PbSrSCl2 in P2/m, on the lattice of SrCaSCl2
functional: rev-vdW-DF2
calculated smallest direct gap: 2.457 eV

MoVTi2C4 in C2/m
functional: rMS-RPBEl
density of states within about 0.2 eV of the Fermi level: 0.386 states/eV per atom

C5H3Cl2HgI2As in C2/c
functional: rVV10
volume: 21 Å³ per atom

AuCu3S2 in R32
functional: evGW0@PBEsol
calculated smallest direct gap: 1.868 eV

IrFe3 in P63/mmc, +1.5% biaxial strain in the (0001) plane
functional: WC
calculated band gap: 0.0 eV

La4PTe3 in I4/mmm
functional: LDA
density of states within about 0.2 eV of the Fermi level: 0.585 states/eV per atom

Mg5Hg2S4Se3 in R3m
functional: N12
hole mass (harmonic mean over directions): 0.308 m_e

W2VTaS8 in Imm2
functional: GGA-PBEsol
calculated band gap: 0.0 eV

In5AgAu3 in I-4m2
functional: r²SCAN
density of states within about 0.2 eV of the Fermi level: 0.324 states/eV per atom

SiC2N4 in Pn-3m, +1% biaxial strain in the (001) plane
functional: GGA-PBEsol
energy relative to the unstrained cell: -0.042 meV/atom
mean in-plane stress, positive in tension: -0.069 GPa

In2Ge in Fm-3m
functional: rSCAN
remark: doubtful
density of states within about 0.2 eV of the Fermi level: 0.229 states/eV per atom
mean Fermi velocity: 8.914 10⁵ m/s

AlNiPdHf in F-43m
functional: r²SCAN
density of states within about 0.2 eV of the Fermi level: 0.614 states/eV per atom
mean Fermi velocity: 4.395 10⁵ m/s
energy relative to the P-3m1 structure: 32.54 meV/atom

Na2I3Br in C2/m
functional: GGA-PBEsol
volume: 39 Å³ per atom

calcium astatide (CaAt2) in P-3m1, +2% biaxial strain in the (0001) plane
functional: LDA (VWN)
mean electron effective mass: 0.20 electron masses

davemaoite (monocalcium silicate) in Pm-3m, -2.25% biaxial strain in the (001) plane, other dimensions held
functional: HSE06+BSE
refractive index at 589 nm with excitons: 1.937
experiment: unstrained CaSiO3 (wollastonite, P-1): refractive index = 1.632 (at 589 nm, single listed value)

Co2MoTi3Si3 in Amm2, -2% biaxial strain in the (001) plane
functional: HSE
density of states within about 0.2 eV of the Fermi level: 0.361 states/eV per atom
energy relative to the unstrained cell: 12.98 meV/atom
mean in-plane stress, positive in tension: -8.067 GPa

GaFe4Pt4 in I4/mmm
functional: HSEsol
density of states within about 0.2 eV of the Fermi level: 0.348 states/eV per atom
spin polarisation near the Fermi level: -35.93 %
largest spin moment on one atom: 3.382 μB

Ti5Co3 in P4/mmm, at 12 GPa
functional: r²SCAN
density of states within about 0.2 eV of the Fermi level: 0.677 states/eV per atom
spin polarisation near the Fermi level: 23.51 %
largest spin moment on one atom: 1.161 μB

Pt5NiGe3 in Amm2, at 6 GPa
functional: SevenNet-l3i5 (machine-learned potential)
volume: 15 Å³ per atom

CoFeMn2 in Amm2, -1% biaxial strain in the (001) plane
functional: r²SCAN
volume: 10 Å³ per atom

PtCu4Ag2 in Imm2, +3.6% uniaxial strain along [100], other dimensions held
functional: EAM (force field)
uniaxial stress, positive in tension: 5.750 GPa

Tl3HgIr4 in P4/mmm
functional: HSE
remark: doubtful
density of states within about 0.2 eV of the Fermi level: 0.297 states/eV per atom

Al3Cu3Ir2 in P3m1, +1.5% biaxial strain in the (0001) plane
functional: r²SCAN
volume: 15 Å³ per atom

PbInScI6 in P312
functional: WC
hole mass (harmonic mean over directions): 1.280 m_e
shear modulus (Hill average): 3.77 GPa
Young's modulus (Hill average): 10.63 GPa
elastic constant C44: 6.69 GPa
transverse speed of sound in a polycrystal: 0.857 km/s

InB2NSb2 in P3m1
functional: PET-MAD-S 1.6 (machine-learned potential)
remark: without LO-TO splitting
highest zone-center phonon frequency: 914 cm⁻¹

RuLaC2 in Cmcm, +1.5% shear strain between [001] and [100]
functional: BEEF-vdW
density of states within about 0.2 eV of the Fermi level: 0.556 states/eV per atom
energy relative to the unstrained cell: 1.035 meV/atom
shear stress: 1.548 GPa

Ga3Al3Cd2Fe in P-62m
functional: MS-B86bl
density of states within about 0.2 eV of the Fermi level: 0.517 states/eV per atom
spin polarisation near the Fermi level: -30.53 %
largest spin moment on one atom: 1.182 μB

C8H12P4 in P-1
functional: r2SCAN+D3(BJ)
volume: 12 Å³ per atom

C24H12B2N4S4 in P-1, at 1 GPa
functional: HSE06+D3(BJ)
remark: without LO-TO splitting
highest zone-center phonon frequency: 3248 cm⁻¹

BiMgKCl6 in P312, at 3 GPa
functional: GGA-PBEsol
volume: 26 Å³ per atom

InZr3N2 in P63/mmc
functional: PET-OMAD-S (machine-learned potential)
bulk modulus: 152 GPa

C6Br6 in P21/c, on the lattice of C6Cl6
functional: r2SCAN+D3(BJ)
shear modulus (Hill average): 16.15 GPa
Young's modulus (Hill average): 42.18 GPa
Poisson's ratio (Hill average): 0.306